Computed values

r2SCAN run on FeNiB₂ in P2₁/m, #11, +0.75% uniaxial strain along [100] finished: density of states within about 0.2 eV of the Fermi level = 0.315 states/eV per atom
PBEsol run on LiAg2Al in Fm-3m finished: density of states within about 0.2 eV of the Fermi level = 0.268 states/eV per atom, mean Fermi velocity = 12.22 10⁵ m/s
PBE run on FeCoNi in Imm2, #44 finished: density of states within about 0.2 eV of the Fermi level = 1.072 states/eV per atom, mean Fermi velocity = 2.534 10⁵ m/s, spin polarisation near the Fermi level = -71.54 %, largest spin moment on one atom = 2.535 μB
revTPSS run on Mg3Cu3As4 in P-43m finished: density of states within about 0.2 eV of the Fermi level = 0.486 states/eV per atom
r2SCAN run on W₅Mo₂ in Fmmm, #69, +1.2% uniaxial strain along [010] finished: density of states within about 0.2 eV of the Fermi level = 0.466 states/eV per atom, energy relative to the unstrained cell = 2.591 meV/atom, uniaxial stress, positive in tension = 4.487 GPa
r2SCAN run on Si₃CGe₂ in P3m1, #156, -3% biaxial strain in the (0001) plane finished: density of states within about 0.2 eV of the Fermi level = 0.172 states/eV per atom
LDA run on Ti₂VS₄Se₂ in P3m1, #156, -1% biaxial strain in the (0001) plane finished: density of states within about 0.2 eV of the Fermi level = 0.481 states/eV per atom, spin polarisation near the Fermi level = 2.09 %, largest spin moment on one atom = 0.426 μB
r2SCAN run on AgCuCoSn in F4̄3m, #216 finished: density of states within about 0.2 eV of the Fermi level = 0.306 states/eV per atom, mean Fermi velocity = 7.802 10⁵ m/s, spin polarisation near the Fermi level = -18.95 %, largest spin moment on one atom = 1.741 μB
PBEsol run on RhCo₄Ag in P6̄, #174, +1.5% biaxial strain in the (10-10) plane finished: density of states within about 0.2 eV of the Fermi level = 0.880 states/eV per atom, spin polarisation near the Fermi level = -67.77 %, largest spin moment on one atom = 1.860 μB
rVV10 run on LiTi₃Se₆ in P3̄m1, #164 finished: density of states within about 0.2 eV of the Fermi level = 0.428 states/eV per atom
PBE run on AlHfGeN in P-6m2, at 1.5 GPa finished: density of states within about 0.2 eV of the Fermi level = 0.212 states/eV per atom
PBE run on CuCo2GaO4 in C2/m, +0.8% biaxial strain in the (100) plane finished: density of states within about 0.2 eV of the Fermi level = 0.253 states/eV per atom